transition-state theory on RPBE with r2SCAN+rVV10's prefactor predicts that a single Cu adatom on Au(111) under 1.5% of biaxial compression (remark: not checked against measurements; only a scale, as the barrier is under 3 kT) has a rate per path of hopping in the easiest direction (100 °C) of 1.4e+11 s⁻¹, a rate per path of hopping in the easiest direction (250 °C) of 3.2e+11 s⁻¹ and a rate per path of hopping in the easiest direction (400 °C) of 5e+11 s⁻¹. r2SCAN+rVV10 gives a substrate-free HfO2 film with a thickness of 6 cation layers, cut parallel to the (100) plane of the polar Pca21 crystal (c-axis polarization, clean 1×2 cell, 1 substitutional Al on Hf and 1 substitutional F on O per 51 Å² cell, dopants in the surface layer of cations) (remark: not checked against measurements) a solution energy (taking up corundum and HF and giving off monoclinic HfO2 and H2O) of -1.640 eV per Al and a change on doping in the vacuum-level step (face near the dopants minus far face) of 0.76 eV. r2SCAN+rVV10 gives a surface Ge atom (bonded to H and 2 Ge, and to Mo of the adsorbate; 0.1 Å above the adsorbate-free surface's top heavy atom) beside reacted MoO2Cl2 (inserted into a surface Ge-Ge bond) on Ge(100)-(2×1) with the dangling bond of every dimer atom saturated by one H (surface coverage 0.78 nm⁻²) (remark: other products may be lower) a bond length Ge-H of 1.54 Å, a bond length Ge-Ge of 2.45 Å and a bond length Ge-Mo (to the adsorbate) of 2.64 Å. r2SCAN ΔSCF on r2SCAN+rVV10 geometries gives a surface Y atom (bonded to 5 O, and to O of the adsorbate; 1.0 Å below the adsorbate-free surface's top heavy atom; one of 3 alike) beside reacted HCOOH (split into CHO2 (on Y) and H (on O)) on (111)-oriented bixbyite Y2O3 with a bare surface (surface coverage 0.52 nm⁻²) (remark: its lab check passed, but had no case like this; its calibration, in a metal, may not carry over; other products may be lower; less sure for a transition metal in a compound) a core-level Y 3d5/2 binding energy (from the vacuum level of the adsorbate-free surface, calibrated to one measured line) of 161.07 eV. a mean-field microkinetic model on rev-vdW-DF2 (worse than guessing on published processes) predicts that thermal ALD of TaN on N-terminated ε-TaN(10-11) from TaBr5, then (CH3)2NNH2 (doses: 10 Pa for 2 s then 100 Pa for 10 s, with 5 s purges) (remark: this model missed its lab check; the model lacks some of a nitride's states, so a lack of growth may be false; no growth of TaN, with solid C favoured; that may be false, as this functional puts deposition too far uphill) has a net N growth per cycle (200 °C) of 0.00 atoms/nm², a net Ta growth per cycle (200 °C) of 0.00 atoms/nm², a net N growth per cycle (300 °C) of 0.00 atoms/nm², a net Ta growth per cycle (300 °C) of 0.00 atoms/nm², a net N growth per cycle (400 °C) of 0.00 atoms/nm² and a net Ta growth per cycle (400 °C) of 0.00 atoms/nm². r2SCAN ΔSCF on r2SCAN+rVV10 geometries predicts that a Mo atom (bonded to 2 O and 2 Cl, and to S of the surface) of intact adsorbed MoO2Cl2 on bare zinc-blende ZnS(110) (surface coverage 0.82 nm⁻²) (remark: not checked against measurements; less sure, as electrons probably drifted into a level that the hole pulls down; less sure for a transition metal in a compound) has a core-level Mo 3d5/2 binding-energy shift (relative to Mo bonded to 2 O and 2 Cl in gaseous MoO2Cl2) of -2.22 eV and a final-state (screening) part of the Mo 3d5/2 shift (relative to Mo bonded to 2 O and 2 Cl in gaseous MoO2Cl2) of -2.88 eV. hybrid DFT (HSE06) gives a Ga atom (bonded to 3 N at 1.99 to 2.12 Å and 1 Al at 2.76 Å; 1.8 Å from the defect's centre; 3.3 Å into the Al0.25Ga0.75N from the interface at the Ga face (0001) of Al0.25Ga0.75N) at an N vacancy (charge -1; 4.0 Å into the Al0.25Ga0.75N from the interface at the Ga face (0001) of Al0.25Ga0.75N) in a stack of Al2O3 on Al0.25Ga0.75N(0001) (remark: one small model of the interface; the glass has partly ordered) an intrinsic-atomic-orbital (IAO) charge of Ga (ground state) of 0.44 e. r2SCAN+rVV10 predicts that the band of the skeletal bend at C bonded to C and three F (mixed with the symmetric C-F stretch of CF bonded to C and two F; skeletal bend at C bonded to C and two O; the highest in wavenumber of 4 such; one mode per cell) at the reacting site after the step OH* + CF3COOH → O2CCF3* + H2O on hydroxylated monoclinic HfO2(-111) with terminal and bridging OH densities of 2.3 and 2.3 nm⁻² respectively (1.3 nm² surface cell) (remark: not checked against measurements; the product may have lower forms) has an infrared intensity (per cell, field normal to the surface) of 33 km/mol. DFT (r2SCAN) predicts that one F atom captured by the C monovacancy in tantalum hemicarbide in P-3m1, No. 164 (F coordinated by 6 Ta) (remark: rough, from a coarse k-mesh) has a relaxation volume of 2.3 Å³. optB88-vdW//rev-vdW-DF2 gives CH3C(C)OH adsorbed on the Ir(100) surface (remark: the same calculation in rev-vdW-DF2 missed its lab check) a formation energy (against CH4(g), H2O(g) and H2(g)) of 2.01 eV. LAK on r2SCAN geometries gives a Zn atom (bonded to 4 O at 1.92 to 2.03 Å) in In-Ga-Zn oxide (amorphous, 1:3:2 metal atomic ratio) (defect-free, melt-quenched sample 6) (remark: such values missed their lab check; a learned potential made the glass) a quadrupole coupling C_Q of ⁶⁷Zn of 14.3 MHz. rev-vdW-DF2 on r2SCAN+rVV10 geometries gives the reaction Si-C + CH3OH → Si-OCH3 + H-C of one molecule with one Si-C bond in SiOCN (amorphous, 11 at% H, model formula Si40O40N18C10H14) (single typical site: bond length 1.84 Å, Si under attack with 1 O and 3 C neighbors, departing C with 2 H and 2 Si neighbors and angles to the bond of 105°, 109° and 114°) (remark: not checked against measurements; the glass is a bond-switching model) an energy of the molecule beside the bond before it reacts (relative to the free gas and the empty glass) of -0.80 eV. RPBE gives interstitial F at the Σ3 (111)[1-10] STGB in fluorite NiSi2 (solute concentration at the boundary of 1 atom/0.88 nm²) (remark: not checked against measurements) a segregation energy from an interstitial site in bulk NiSi2 (negative if bound) (most stable site) of -1.52 eV. hybrid DFT (HSE06) gives Zn on Al's site next to Zn on Al's site in α-Al2O3 in R-3c (in its lowest form at each charge) (remark: the supercell may bias an open shell's anisotropy; not checked against measurements) a lowest principal value of the elastic dipole (positive if it expands the crystal) (charge 0) of 11.5 eV, a middle principal value of the elastic dipole (positive if it expands the crystal) (charge 0) of 17.9 eV and a highest principal value of the elastic dipole (positive if it expands the crystal) (charge 0) of 19.9 eV. HSE06-D3(BJ)//r2SCAN+rVV10 with a CCSD(T) cluster correction predicts that the reaction O-H* + SnMe4 → O-SnMe3* + CH4 (first ligand exchange) on hydroxylated α-cristobalite SiO2(101) (single silanols, 4.9 OH/nm²) (cell area 1.63 nm²) (remark: r2SCAN+rVV10 missed its lab check on barriers) has an activation barrier (from the adsorbed state) of 1.39 eV, a transition-state energy (relative to the separated reactants) of 0.85 eV, a reverse barrier (from the adsorbed products) of 2.36 eV and an overall barrier (largest rise from any state to a later one, desorption included) of 1.39 eV. r2SCAN on PBEsol geometries predicts that amorphous Ni45Al30O25 (melt-quenched, begun with parallel moments) (remark: its elements have begun to separate, so it may depend on the cell's size; this functional tends to overestimate metals' moments; a learned potential made the glass) has a density of states at the Fermi level of 0.47 states/(eV atom).